Calculated properties

AM05 gives GaInAsN (Pmc2_1, orthorhombic) (remark: doubtful: it includes the strain energy of another functional's geometry) a ΔH_mix relative to InGaN2 (Pmc21) and InGaAs2 (Pmc21) of 97.83 meV/atom.